a-InGaZnO4, O atom (bonded to 1 In, 1 Ga and 1 Zn; 2.71 Å from the defect) at an O vacancy holding one H (charge +1; as H on metal; the missing O was bonded to 1 Ga and 2 Zn; nearest metals Ga at 1.7 Å, Zn at 2.2 Å, Zn at 2.3 Å, Ga at 3.2 Å and Ga at 3.4 Å)
functional: HSE06 on r²SCAN geometries
remark: such values missed their lab check; a learned potential made the glass
¹⁷O quadrupole coupling constant (C_Q): 2.43 MHz

amorphous In-Ga-Zn-O (In:Ga:Zn = 2:2:1), O atom (bonded to 4 In; 3.66 Å from the defect) at interstitial H (charge +1; as a hydroxyl; nearest metals Ga at 2.4 Å, In at 2.5 Å, Ga at 2.7 Å, Ga at 2.8 Å and In at 3.2 Å)
functional: DFT (r2SCAN)
remark: such values missed their lab check; a learned potential made the glass; the sign means little, as η is near 1
¹⁷O quadrupole coupling constant (C_Q): -1.96 MHz
electric-field-gradient (EFG) asymmetry η: 0.91

amorphous ternary oxide containing indium and zinc in a mole ratio of 1 to 3, O atom (bonded to 2 In and 2 Zn; 3.57 Å from the defect) at an O vacancy (charge +2; the missing O was bonded to 1 In and 4 Zn; nearest metals Zn at 2.0 Å, Zn at 2.0 Å, In at 2.3 Å, Zn at 2.8 Å and Zn at 2.9 Å)
functional: HSE06 on r²SCAN geometries
remark: such values missed their lab check; a learned potential made the glass
¹⁷O quadrupole coupling constant (C_Q): -1.63 MHz

a-Ga2O3, O atom (bonded to 3 Ga; 2.83 Å from the defect) (the lower in coupling of 2 such) at an O vacancy holding one H (charge +1; as H on metal; the missing O was bonded to 3 Ga; nearest metals Ga at 1.8 Å, Ga at 2.0 Å, Ga at 2.9 Å, Ga at 3.0 Å and Ga at 3.4 Å)
functional: DFT (r2SCAN)
remark: such values missed their lab check; a learned potential made the glass
¹⁷O quadrupole coupling constant (C_Q): 5.22 MHz
electric-field-gradient (EFG) asymmetry η: 0.51